Calculated properties

formula & symmetry & system & theory & remark & result \\
\hline
SrRhCoAs$_{2}$ & I-4m2 & (1 0 0) surface, 3.9 Å thick & PBEsol & - & ⟨d$_{NN}$⟩ 2.472 Å; vertical distance between the film's topmost and bottommost nuclei 3.373 Å; minimum atomic pair distance r$_{min}$ 2.253 Å \\
La2FeZnC & P4/mmm & Ni substituting for Zn, 1 in 6 & HISS & doubtful & net spin magnetization integrated over the cell 12.46 μ_B \\
IrAl3 & P42/mnm & (100) surface, 6.5 Å film & HSE06 & - & workfunction 4.37 eV \\
Zr$_{2}$TiMoSe$_{8}$ & C2/m & free-standing 2D crystal, 2-layer slab & r2SCAN+rVV10 & - & cleaving energy 0.39 J/m2 \\
In2Sb4S8ClF & Cm & - & HSE06+D3(BJ) & doubtful: it includes the strain energy of another functional's geometry & InSb$_{2}$S$_{4}$F–InSb$_{2}$S$_{4}$Cl mixing energy (C2/m endmembers as reference) 4.579 meV atom⁻¹ \\
LaBi$_{3}$ & I4/mmm & (1 0 0) surface, 4.7 Å thick & PBEsol & - & workfunction 3.69 eV \\
Ca$_{3}$Ir$_{4}$Sn$_{4}$ & I-42m & point defect Cd$_{\mathrm{Sn}}$, substituted fraction x = 1/12 & PBEsol & - & unit-cell parameter a 7.975 Å; lattice parameter c 7.965 Å; mean dopant-site bond length (CN = 4) 2.696 Å; ΔV$_{atom}$/V$_{atom}$ 0.064 % \\
HfPt$_{8}$ & I4/mmm & (1 0 0) surface, 4.2 Å thick & HSE06 & - & electronic density of states near the Fermi level (within about 0.2 eV) 1.158 states/eV per atom \\
Sr$_{2}$Ta$_{2}$O$_{7}$ & C2/m & (1 1 0) surface, 11.2 Å thick & HSE12s+SOC & - & EA 1.64 eV \\
PdPtGe & P3m1 & (11-20) surface, 6.1 Å thick & r2SCAN & - & workfunction 4.80 eV \\
LaNi$_{2}$GeN & Cmcm & (1 0 0) surface, 3.7 Å thick & r2SCAN & - & ⟨d$_{NN}$⟩ 2.002 Å; vertical distance between the film's topmost and bottommost nuclei 2.361 Å; minimum atomic pair distance r$_{min}$ 1.794 Å \\
ordered Hg$_{0.4}$Zn$_{0.6}$S & Imm2 & (1 0 0) surface, 7.8 Å thick & PBEsol & - & calculated VBM–CBM gap 1.54 eV \\
Mn$_{3}$B$_{2}$ & P4/mbm & (1 0 1) surface, 5.1 Å thick & HSE06 & - & electronic density of states near the Fermi level (within about 0.2 eV) 0.223 states/eV per atom; spin polarization near E$_{F}$ 18.49 %; maximum site-projected spin moment 3.661 μ_B \\
ScAgF$_{4}$ & P2$_{1}$/c & (1 1 0) surface, 9.7 Å thick & PET-MAD-S 1.6 (machine-learned potential) & - & surface formation energy 0.51 J/m2 \\
CaAu6Si2 & P4/mmm & Cu substituting for Au (14-fold site), 1 in 24 & r2SCAN+SOC & doubtful: it includes the strain energy of another functional's geometry & substitution energy E$_{sub}$ 0.15 eV \\
Cu$_{2}$P & - & thin film exposing the (111) face, thickness ~12 Å, Ir replacing the outermost Cu atoms & r2SCAN & - & workfunction 5.17 eV \\
HgZnSn2Sb4 & I-4 & - & PBEsol & - & bulk elastic modulus 45 GPa \\
MgPb$_{2}$SnS$_{4}$ & P-1 & point defect Bi$_{\mathrm{Mg}}$, substituted fraction x = 1/4 & HSE06 & doubtful & substitution energy E$_{sub}$ 3.10 eV \\
ScZrP2 & R-3m & - & OFR2 & - & electronic density of states near the Fermi level (within about 0.2 eV) 0.394 states/eV per atom; average electron speed at the Fermi level 6.092 10⁵ m/s \\
Sc3Zr3MnAs2 & P31m & Na substituting for Zr, 1 in 9 & r2SCAN & - & electronic density of states near the Fermi level (within about 0.4 eV) 0.883 states/eV per atom \\
Pd2Au5Zn & Pbam & Ga substituting for Au (site 3 of 3), 1 in 20 & PBEsol & - & substitution energy E$_{sub}$ -1.00 eV \\
Fe$_{4}$Co$_{3}$PtNi$_{2}$ & P4mm & (1 1 0) surface, 8.0 Å thick & HSE06 & - & workfunction 4.75 eV \\
HfSSe & C2/m & sheet, 5 layers & vdW-DF-cx & - & ionization potential (IP) 5.90 eV \\
ordered Cd$_{0.2}$Hg$_{0.8}$S$_{0.4}$Se$_{0.6}$ & I-4m2 & - & PET-OMat-S (machine-learned potential) & - & mean atomic volume 29.1 Å3/atom \\